DFT results

tetragonal UOs2Si2(112) slab (space group #139) by DFT-r2SCAN -> surface energy σ 2.31 J/m^2
monoclinic SrCuC(11-2) slab (space group #12) by DFT-r2SCAN -> surface energy σ 0.55 J/m^2
orthorhombic Ca2YMg4Ge4(001) slab (space group #71) by DFT-r2SCAN -> surface energy σ 0.81 J/m^2
hexagonal CeSbH(10-11) slab (space group #194) by r2SCAN+rVV10 (remark: may be polar) -> surface energy σ 1.10 J/m^2
orthorhombic K2Th5Si12(001) slab (space group #71) by DFT-PBE -> surface energy σ 0.06 J/m^2
SrTh3Au2 (space group P4/mmm), (110) surface by DFT-r2SCAN -> surface energy σ 1.00 J/m^2
rhombohedral Mg2PtTe(10-14) slab (space group #166) by r2SCAN+rVV10 (remark: perhaps lowered by a distortion) -> surface energy σ 0.23 J/m^2
hexagonal SrCuSb(10-13) slab (space group #194) by DFT-r2SCAN -> surface energy σ 0.83 J/m^2
KBaPt4 (space group F-43m), (100) surface by DFT-PBE -> surface energy σ 0.92 J/m^2
HfTa (space group Pm-3m), (210) surface by DFT-PBE -> surface energy σ 1.87 J/m^2
orthorhombic Ca2Pd2Ag(011) slab (space group #71) by DFT-r2SCAN -> surface energy σ 0.97 J/m^2
Mg2Ni3Si Laves phase(0001) slab, ISPIN = 1 by DFT-r2SCAN -> surface energy σ 1.95 J/m^2